{"compound": "Ca2VO4", "space_group": "Pbam", "system": "FM", "method": "sX-LDA", "theoretical band gap [eV]": 3.8}
{"compound": "UPAs", "space_group": "P4/nmm", "method": "mBEEF", "magnetization M [μB per atom]": 0.6}
{"compound": "Ta2WRu4Co", "space_group": "C2/m", "method": "vdW-DF3-opt1", "electronic density of states near the Fermi level (within about 0.2 eV) [states/eV per atom]": 1.084}
{"compound": "Nb4WSe10", "space_group": "R3m", "method": "rVV10", "atomic volume [A^3/atom]": 22}
{"compound": "Zr2TiS6", "space_group": "P-31c", "method": "MACE-MPA-0 (machine-learned potential)", "remark": "doubtful: it includes the strain energy of another functional's geometry", "energy difference ΔE with respect to the P-31m arrangement having 67% dissimilar-atom pairs [meV/atom]": 0.601}
{"compound": "Sr3Mg2P4", "space_group": "C2/m", "method": "r2SCAN0", "remark": "doubtful", "theoretical Eg^dir [eV]": 1.393}
{"compound": "W2B (ditungsten boride)", "space_group": "I4/mcm", "system": "[001], [100] shear strain component = +1.8%", "method": "r²SCAN", "mean nearest-neighbor separation [Å]": 2.367, "shortest center-to-vertex distance in the B coordination polyhedron [Å]": 2.367, "longest B–X distance (X = first-shell neighbor) [Å]": 2.399}
{"compound": "Ba4CuAgAu2O8", "space_group": "I4/mmm", "method": "SOGGA", "remark": "doubtful: it includes the strain energy of another functional's geometry", "heat of formation [eV/atom]": -1.5}
{"compound": "In2AlP3", "space_group": "C2/m", "method": "PBEsol", "remark": "doubtful", "electronic density of states near the Fermi level (within about 0.2 eV) [states/eV per atom]": 0.306}
{"compound": "VNi7", "space_group": "Fm-3m", "system": "+3% isotropic strain within the (001) plane", "method": "PET-OMat-S (machine-learned potential)", "elastic strain energy [meV/atom]": 12.75, "average in-plane stress (tensile positive) [GPa]": 5.791}
{"compound": "GaSF", "space_group": "P3m1", "system": "under an applied pressure of 0.5 GPa", "method": "vdW-DF2", "average electron effective mass [m0]": 0.27}
{"compound": "C4H4I2ZnN2", "space_group": "C2/c", "system": "at the lattice parameters of C4H4I2HgN2", "method": "rVV10", "mean nearest-neighbor separation [Å]": 1.485, "mean Zn-site bond distance (CN = 4) [Å]": 2.561}
{"compound": "CaLaGaGe", "space_group": "Amm2", "method": "PBEsol", "atomic volume [A^3/atom]": 26}
{"compound": "Hg3Zn3S4Te2", "space_group": "P3m1", "method": "r²SCAN", "atomic volume [A^3/atom]": 26}
{"compound": "ZrGe3O8", "space_group": "C2/m", "method": "PBEsol", "theoretical Eg^dir [eV]": 1.932}
{"compound": "C12H14N4O6Hg", "space_group": "P-1", "method": "r²SCAN", "remark": "doubtful", "directional harmonic mean hole mass ⟨1/mh*⟩⁻¹ [m0]": 3.340}
{"compound": "Ti4Al3", "space_group": "P6/mmm", "method": "HSE06", "atomic volume [A^3/atom]": 16}
{"compound": "ScAgHfTe4", "space_group": "Imma", "method": "PET-MAD-S 1.6 (machine-learned potential)", "GH [GPa]": 15.68, "Hill-averaged Young's modulus [GPa]": 42.67, "νH": 0.361, "polycrystalline P-wave velocity [km s⁻¹]": 3.341, "vt (polycrystal) [km s⁻¹]": 1.560, "Debye temperature ΘD from the average sound velocity [K]": 166.5}
{"compound": "Nb2TaSiGe5", "space_group": "C2", "system": "-1.2% isotropic strain within the (001) plane", "method": "HSE06", "atomic volume [A^3/atom]": 15}
{"compound": "RuCo2Ni", "space_group": "Cm", "system": "under an applied pressure of 4 GPa", "method": "PBEsol", "longest Ru–X distance (X = first-shell neighbor) [Å]": 2.529, "relative volume variation [%]": -1.614}
{"compound": "Ni3Te2", "space_group": "Cmcm", "method": "PBEsol", "electronic density of states near the Fermi level (within about 0.2 eV) [states/eV per atom]": 0.674}
{"compound": "EuRuAs", "space_group": "P4/nmm", "method": "rVV10", "lowest optical phonon frequency at Γ (imaginary shown as negative) [1/cm]": 88.52}
{"compound": "Ta3WC4", "space_group": "Pm-3m", "method": "optB88-vdW", "atomic volume [A^3/atom]": 11}
{"compound": "Ba3Fe2SnO9", "space_group": "P-3m1", "method": "BLYP", "theoretical band gap [eV]": 0.0}